Calculations on Li2PbSiS4 (I-42m, tetragonal) with r²SCAN with spin-orbit coupling yield a valence-band-edge spin splitting calculated with r²SCAN of 0.000 meV, a Rashba spin-orbit coupling strength at the top of the valence band in r2SCAN of 0.01 eV Å, a conduction-band-edge spin splitting calculated with r²SCAN of 811 meV and a valley splitting Δ_v of the valence band edge at the r²SCAN level of 0.000 meV.

Calculations on Hg2TeI2 (Cc, monoclinic) with r²SCAN with spin-orbit coupling yield a valence-band-edge spin splitting calculated with r²SCAN of 17 meV, a Rashba spin-orbit coupling strength at the top of the valence band in r2SCAN of 0.36 eV Å, a proportion of spin along one axis at the top of the valence band (r2SCAN meta-GGA) of 95 %, a conduction-band-edge spin splitting calculated with r²SCAN of 4 meV and a r2SCAN Rashba coefficient α_R at the CBM of 0.25 eV Å.

Calculations on KCaSb (Pnma) with r²SCAN with spin-orbit coupling yield a valence-band-edge spin splitting calculated with r²SCAN of 0.000 meV, a Rashba spin-orbit coupling strength at the top of the valence band in r2SCAN of 0.00 eV Å, a conduction-band-edge spin splitting calculated with r²SCAN of 0.000 meV, a r2SCAN Rashba coefficient α_R at the CBM of 0.00 eV Å and a valley splitting Δ_v of the valence band edge at the r²SCAN level of 0.000 meV.

With r²SCAN with spin-orbit coupling, we obtain for MgIn2Te4 (R-3m, rhombohedral) a valence-band-edge spin splitting calculated with r²SCAN of 0.000 meV, a Rashba spin-orbit coupling strength at the top of the valence band in r2SCAN of 0.00 eV Å, a conduction-band-edge spin splitting calculated with r²SCAN of 0.000 meV, a r2SCAN Rashba coefficient α_R at the CBM of 0.00 eV Å and a valley splitting Δ_v of the valence band edge at the r²SCAN level of 0.000 meV.

Calculations on ordered ZrBr1.5Cl0.5 (Pm, monoclinic) with r²SCAN with spin-orbit coupling yield a valence-band-edge spin splitting calculated with r²SCAN of 67 meV, a conduction-band-edge spin splitting calculated with r²SCAN of 11 meV and a valley splitting Δ_v of the valence band edge at the r²SCAN level of 67 meV.

With r²SCAN with spin-orbit coupling, we obtain for Tl2PtCl4 (P4/mmm, tetragonal) a valence-band-edge spin splitting calculated with r²SCAN of 0.000 meV, a Rashba spin-orbit coupling strength at the top of the valence band in r2SCAN of 0.00 eV Å, a conduction-band-edge spin splitting calculated with r²SCAN of 0.000 meV, a r2SCAN Rashba coefficient α_R at the CBM of 0.00 eV Å and a valley splitting Δ_v of the valence band edge at the r²SCAN level of 0.000 meV.

Calculations on Cs2CuAuO2 (Fmmm, orthorhombic) with r²SCAN with spin-orbit coupling yield a valence-band-edge spin splitting calculated with r²SCAN of 0.000 meV, a Rashba spin-orbit coupling strength at the top of the valence band in r2SCAN of 0.00 eV Å, a conduction-band-edge spin splitting calculated with r²SCAN of 0.000 meV, a r2SCAN Rashba coefficient α_R at the CBM of 0.00 eV Å and a valley splitting Δ_v of the valence band edge at the r²SCAN level of 0.000 meV.

With r²SCAN with spin-orbit coupling, we obtain for NbSiBr7Cl (C2/m, monoclinic) a valence-band-edge spin splitting calculated with r²SCAN of 0.000 meV, a Rashba spin-orbit coupling strength at the top of the valence band in r2SCAN of 0.00 eV Å, a conduction-band-edge spin splitting calculated with r²SCAN of 0.000 meV, a r2SCAN Rashba coefficient α_R at the CBM of 0.00 eV Å and a valley splitting Δ_v of the valence band edge at the r²SCAN level of 0.000 meV.

Calculations on AgIn5Te8 (P-42m, tetragonal) with r²SCAN with spin-orbit coupling yield a valence-band-edge spin splitting calculated with r²SCAN of 2 meV, a Rashba spin-orbit coupling strength at the top of the valence band in r2SCAN of 0.23 eV Å, a conduction-band-edge spin splitting calculated with r²SCAN of 0.000 meV, a r2SCAN Rashba coefficient α_R at the CBM of 0.11 eV Å and a r²SCAN single-axis weight of the spin polarisation at the bottom of the conduction band of 50 %.

Calculations on Cs2CdSn (Cmcm, orthorhombic) with r²SCAN with spin-orbit coupling yield a valence-band-edge spin splitting calculated with r²SCAN of 0.000 meV, a Rashba spin-orbit coupling strength at the top of the valence band in r2SCAN of 0.00 eV Å, a conduction-band-edge spin splitting calculated with r²SCAN of 0.000 meV, a r2SCAN Rashba coefficient α_R at the CBM of 0.00 eV Å and a valley splitting Δ_v of the valence band edge at the r²SCAN level of 0.000 meV.

With r²SCAN with spin-orbit coupling, we obtain for NaCaBi (F-43m) a valence-band-edge spin splitting calculated with r²SCAN of 0.000 meV, a conduction-band-edge spin splitting calculated with r²SCAN of 0.000 meV, a r2SCAN Rashba coefficient α_R at the CBM of 0.00 eV Å and a valley splitting Δ_v of the valence band edge at the r²SCAN level of 0.000 meV.

Calculations on BiTeI (P3m1) with r²SCAN with spin-orbit coupling yield a valence-band-edge spin splitting calculated with r²SCAN of 211 meV, a Rashba spin-orbit coupling strength at the top of the valence band in r2SCAN of 2.19 eV Å, a proportion of spin along one axis at the top of the valence band (r2SCAN meta-GGA) of 50 %, an overall weight of one spin axis in the VB-edge spin texture with the r2SCAN meta-GGA of 50 % and a conduction-band-edge spin splitting calculated with r²SCAN of 281 meV.